Within r2SCAN+rVV10, magnesium rhodium phosphide (MgRhP) [No. 194] is found to have a shear modulus μ of 14 GPa and a Young's modulus (Y) of 41 GPa.
Within r2SCAN+rVV10, Na2SiS3 [Cmc21] is found to have a shear modulus μ of 12 GPa and a Young's modulus (Y) of 33 GPa.
Within r2SCAN+rVV10, patronite VS4 [C2/c] is found to have a shear modulus μ of 11 GPa and a Young's modulus (Y) of 29 GPa.
the Zr-Fe compound ZrFe3 [No. 194] was studied in r2SCAN, where its shear modulus μ equals 84 GPa and its Young's modulus (Y) equals 211 GPa.
thulium vanadate [No. 141] was studied in PBEsol, where its shear modulus μ equals 56 GPa and its Young's modulus (Y) equals 149 GPa.
Within r2SCAN, titanium tin silicide (Ti2Sn3Si) [No. 51] is found to have a shear modulus μ of 50 GPa and a Young's modulus (Y) of 127 GPa.
Within r2SCAN+U, silver vanadium oxide (Ag2V2O7) [No. 2] is found to have a shear modulus μ of 24 GPa and a Young's modulus (Y) of 63 GPa.
Within r2SCAN, titanium molybdenum selenide (Ti4MoSe4) [No. 87] is found to have a shear modulus μ of 58 GPa and a Young's modulus (Y) of 144 GPa.
Within r2SCAN, the Ba-Pd-In compound BaPdIn6 [No. 123] is found to have a shear modulus μ of 24 GPa and a Young's modulus (Y) of 63 GPa.
Within r2SCAN, barium cadmium germanide (Ba2CdGe3) [No. 12] is found to have a shear modulus μ of 31 GPa and a Young's modulus (Y) of 75 GPa.
Within r2SCAN+rVV10, MoSb2O6 [No. 2] is found to have a shear modulus μ of 39 GPa and a Young's modulus (Y) of 94 GPa.
Within r2SCAN, LaMgCu [P-62m] is found to have a shear modulus μ of 16 GPa and a Young's modulus (Y) of 43 GPa.
the Sc-Ta-Os compound Sc2TaOs3 [No. 65] was studied in r2SCAN, where its shear modulus μ equals 114 GPa and its Young's modulus (Y) equals 291 GPa.
cadmium zinc selenide (CdZn2Se3) [No. 44] was studied in r2SCAN+rVV10, where its shear modulus μ equals 23 GPa and its Young's modulus (Y) equals 62 GPa.
Within r2SCAN, zirconium nickel germanide (Zr4NiGe) [No. 97] is found to have a shear modulus μ of 34 GPa and a Young's modulus (Y) of 92 GPa.
Within r2SCAN, calcium zinc oxide (Ca3ZnO) [No. 221] is found to have a shear modulus μ of 31 GPa and a Young's modulus (Y) of 77 GPa.